Simulation summary

r2SCAN with HSE06 band edges gives a sulfur-for-oxygen substitution (S$_\text{O}$) in CrVO4-type indium phosphate (at (0.24, 0.47, 0.25), Wyckoff 8g, synthesis conditions most conducive to this defect) a formation energy with Fermi level in mid gap of 1.28 eV.
r2SCAN gives ε-dititanium nitride(001) surface (outermost layer Ti$_{2}$N, subsurface Ti$_{2}$N) a tensile surface stress averaged over directions of 0.2 N/m.
HSE06 predicts that Ba(OH)$_{2}$·H$_{2}$O(110) surface (space group Pmc2$_{1}$, #26) (outermost layer H (out of OH), subsurface O (out of OH), OH and BaH, from the bulk band edges) has an electron affinity of 0.4 eV.
r2SCAN with HSE06 band edges predicts that hydrogen in an interstitial position (H$_\text{i}$) in HfCu$_{2}$Te$_{2}$Se (space group C2/m, #12) has a unpaired electrons (charge +1) of 0.00, a unpaired electrons (charge 0) of 1 and a unpaired electrons (charge -1) of 0.00.
r2SCAN with HSE06 band edges predicts that a lanthanum antisite on the niobium site (La$_\text{Nb}$) in NbLaBa$_{2}$O$_{6}$ (space group C2/m, #12) (remark: further charges may be stable) has a zero phonon line (electron capture at charge -1) of 3.25 eV, a relaxation energy (electron capture at charge -1) of 0.47 eV, a mean phonon energy (electron capture at charge -1) of 61 meV, a lower bound on the Huang Rhys factor (electron capture at charge -1) of 7.8, a classical barrier to nonradiative capture (electron capture at charge -1) of 4.07 eV and an emission peak if radiative (electron capture at charge -1) of 2.78 eV.
r2SCAN gives BaO$_{6}$(22-1) surface (space group C2/c, #15) (outermost layer O, subsurface half a plane of O, half a plane of O and BaO and, on the other side, outermost layer O, subsurface half a plane of O, 2 O, half a plane of O and BaO) a mean surface energy of 0.18 J/m² and a mean tensile surface stress averaged over directions of 0.2 N/m.
r2SCAN gives SrRu2O6 (space group P-31m) an energy above hull of 0.0 meV/atom, a cohesive energy of 5.16 eV/atom and a density of 5.17 g/cm³.
r2SCAN+rVV10 with HSE06 band edges predicts that N on Se's site in CsAs2Se3 (space group Pnma) (site 8d at 0.12 0.51 0.34, in the growth that favours it most) has a formation energy with Fermi level at valence band top (charge -1) of 3.33 eV.
r2SCAN predicts that Ru$_{2}$Ba$_{5}$O$_{10}$(0001) surface (space group P6$_{3}$/mmc, #194) (outermost layer half a plane of O, subsurface Ba) has a moment within spheres of topmost atoms (Ru) of 1.40 μB.
r2SCAN+rVV10 predicts that ZnCuCaSr (space group R3m, #160) has an exfoliation energy of 45.3 meV/Å², an exfoliation energy of 179 meV/atom, an exfoliation energy from a better stacking of 45.8 meV/Å², a layer states at Fermi level of 0.77 per eV per atom and a layer step in vacuum level of 0.11 eV.
r2SCAN+U+rVV10 gives the (11-21) surface of CdI2-type TiCl2 (space group P-3m1) (ending in half a plane of Cl over half a plane of Ti, half a plane of Cl and Cl, from the bulk band edges) an electron affinity of 2.9 eV.
r2SCAN+rVV10 with HSE06 band edges gives an aluminum-for-zinc substitution (Al$_\text{Zn}$) in InZnAsTe (space group R3m, #160) (at the defect's most favorable μ limit) a formation energy with Fermi level in mid gap of 0.11 eV.